First-principles data

hexagonal K$_6$ZnSe$_4$ [P6$_3$mc, no. 186], under an applied pressure of 1 GPa
functional: DFT-PBE
hole mass (harmonic mean over directions): 1.043 m_e